We ran harmonic transition-state theory on rev-vdW-DF2 on the elementary step CH$_3$CH(CH$_3$)OH* → CH$_3$C(CH$_3$)OH* + H* on the Ir(111) surface precovered by 2.5 Me-amd nm⁻² (1.61 nm² cell, Me-amd: N,N'-dimethylacetamidinate) (remark: this method missed its lab check on clean surfaces' barriers; may be too fast, as any rise to the separated fragments isn't counted) and found that its log10 of the forward rate constant in s⁻¹ (200 °C) is 2.9, its log10 of the forward rate constant in s⁻¹ (300 °C) is 4.5 and its log10 of the forward rate constant in s⁻¹ (400 °C) is 5.6.
We ran harmonic transition-state theory on RPBE//rev-vdW-DF2 on O atom transfer from adsorbed CH$_3$O to the Si-terminated Mo$_5$Si$_3$(110) surface, leaving CH$_3$* and found that its log10 of the forward rate constant in s⁻¹ (200 °C) is 1.9, its log10 of the forward rate constant in s⁻¹ (300 °C) is 4.1, its log10 of the forward rate constant in s⁻¹ (400 °C) is 5.7 and its log10 of the backward rate constant in s⁻¹ (300 °C, per site at unit coverages) is -3.6.
When the reaction Rh(CH2CHCHCH)(Cp)* → Rh(Cp)* + CH2CHCHCH* on Rh(100) is calculated with harmonic transition-state theory on optB88-vdW//rev-vdW-DF2 (remark: the same calculation in rev-vdW-DF2 missed its lab check on barriers; an adsorbate's ring lies on the surface, and has nearly left its metal; the barrier may be too low, as DFT didn't follow the whole path), the log10 of the forward rate constant in s⁻¹ (200 °C) is 3.8, the log10 of the forward rate constant in s⁻¹ (300 °C) is 5.5 and the log10 of the forward rate constant in s⁻¹ (400 °C) is 6.7.
We ran harmonic transition-state theory on optB88-vdW//rev-vdW-DF2 on SiH$_2$Cl$_2$* ⟶ SiHCl$_2$* + H* on a 5.1 nm⁻² F-precovered, Si-terminated PtSi(011) surface (b < a < c) (supercell area of 1.58 nm²) (remark: the same calculation in rev-vdW-DF2 missed its lab check on clean surfaces' barriers) and found that its log10 of the forward rate constant in s⁻¹ (200 °C) is 5.8, its log10 of the forward rate constant in s⁻¹ (300 °C) is 6.8, its log10 of the forward rate constant in s⁻¹ (400 °C) is 7.5 and its log10 of the backward rate constant in s⁻¹ (300 °C, per site at unit coverages) is 8.4.